Simulation summary

ScNi4Sn (F-43m)
functional: r2SCAN meta-GGA
temperature coefficient of resistance (TCR) at room temperature: 0.36 % per K
electrical resistivity at 77 K: 9.2 μΩ-cm
ρ_wire (8 nm, 300 K, best of three axes): 66 μΩ-cm
current-weighted carrier mean free path ℓ (300 K): 3.2 nm
τ_Drude (300 K): 11 fs
electronic thermal conductivity from the Wiedemann–Franz law at room temperature: 14 W/(m·K)

Hf (P63/mmc)
functional: PBEsol + SOC
temperature coefficient of resistance (TCR) at room temperature: 0.34 % per K
electrical resistivity at 77 K: 10 μΩ-cm
ρ_wire (8 nm, 300 K, best of three axes): 51 μΩ-cm
current-weighted carrier mean free path ℓ (300 K): 1.9 nm
τ_Drude (300 K): 4.5 fs
electronic thermal conductivity from the Wiedemann–Franz law at room temperature: 15 W/(m·K)